Computed values

When MoSi2-type Ti2Pd (space group I4/mmm) (-1.5% biaxial strain in the (110) plane) is calculated with GGA-PBEsol, the calculated energy gap is 0.00 eV.